First-principles data

| Crystal | Symmetry | Functional | Mixing energy relative to Sc₆WO₁₂ and Y₆WO₁₂ in the R3̄ structure [meV per atom] |
|---|---|---|---|
| WSc₅YO₁₂ | P1, #1 | r²SCAN+rVV10 | 7.933 |